Computed values

compound & symmetry & theory & alloy formation enthalpy from the R-3m parent compounds CsLaS2 and CsLaTe2 [meV per atom] \\
\hline
Cs3 La3 S5 Te1 & Cm, monoclinic & hybrid DFT (HSE06) & 16.29 \\